Compound, Symmetry, Case, Functional, Remark, Result
MnP-type nickel germanide, -, -, mBEEF, -, average DOS within approximately ±0.2 eV of the Fermi level 0.305 states/eV per atom
Al3C, "R-3m, rhombohedral", -, r²SCAN, -, average DOS within approximately ±0.2 eV of the Fermi level 0.228 states/eV per atom; Fermi velocity averaged over the Fermi surface 9.173 10⁵ m/s; polarization-averaged intraband plasma energy 6.904 eV; ω_p (basal plane) 7.543 eV; Drude plasma energy ħω_p along the c axis 5.402 eV; orientationally averaged ρλ figure of merit 11.17 10⁻¹⁶ Ω m²
In5As2Sb3, "R3m, rhombohedral", under biaxial strain of +0.75% in the (11-20) plane, PET-OMAD-S (machine-learned potential), -, strain energy per atom 0.972 meV per atom; direction-averaged in-plane stress σ_ip (positive for tension) 0.639 GPa
Ag2BiGaSe4, "I-4, tetragonal", -, HSE, -, lowest zone-center optical phonon frequency (negative if imaginary) 23.45 cm^-1
K2PbSeSO8, "R3m, rhombohedral", -, LDA, doubtful: the cell and its end members may not have kept one structure, K2PbS2O8–K2PbSe2O8 mixing energy (R-3m endmembers as reference) 4.717 meV per atom
In3AlSb2As2, "C2, monoclinic", pressurized to 0.5 GPa, DD-r2SCANH+SOC, -, calculated band gap 0.8 eV
K2MgGeSe4, "I-42m, tetragonal", -, r2SCAN+rVV10, -, calculated band gap 2.3 eV
HfAgZn2, "Fm-3m, cubic", -, HSE, -, calculated band gap 0.0 eV